DFT results

Sr2MnSn2O8 (C2/m) | HSE06 | theoretical E_gap 4.16 eV
PdAgAu (I4mm) | HSE06 | theoretical E_gap 0.00 eV
TaOI2Cl (C2/m) | HSE06 | theoretical E_gap 1.89 eV
C6H4F3N (P212121) | r²SCAN+rVV10 | theoretical E_gap 3.80 eV
K2CeAcO4 (P2/m) | HSE06 | theoretical E_gap 2.78 eV
LiBa2B5O10 (P21/m) | HSE06 | theoretical E_gap 6.67 eV
Cd2TeS (I-42d) | HSE06 | theoretical E_gap 1.64 eV
TmYO2(CN2) (P3m1) | HSE06 (remark: 4f levels left out) | theoretical E_gap 5.24 eV
Sr3P6O6N8 (P-3) | r2SCAN | theoretical E_gap 5.13 eV
Tl2PaBr6 (P21/c) | HSE06 | theoretical E_gap 3.23 eV
Cs2RbUSe4 (P2/m) | HSE06 | theoretical E_gap 1.64 eV
C2H10Cl2N2 (P21/c) | HSE06 | theoretical E_gap 6.82 eV
YRu3Si7 (R-3c) | r2SCAN | theoretical E_gap 0.00 eV
BaSr2In2Sb4 (C2/m) | HSE06 | theoretical E_gap 0.00 eV
Li2PdIn (F-43m) | r2SCAN | theoretical E_gap 0.00 eV
SrSnTeO6 (P-31c) | HSE06 | theoretical E_gap 4.62 eV